| Formula | Case | Functional | Remark | Quadrupole coupling C_Q of ⁶⁷Zn [MHz] |
|---|---|---|---|---|
| amorphous InGaZnO4 | Zn atom (bonded to 4 O; 3.47 Å from the defect) at an O vacancy (charge 0; the missing O was bonded to 2 Ga and 2 Zn; nearest metals Ga at 1.4 Å, Zn at 1.6 Å, Zn at 2.3 Å, Ga at 2.4 Å and Zn at 3.5 Å) | HSE06 on r2SCAN geometries | such values missed their lab check; a learned potential made the glass | -18.4 |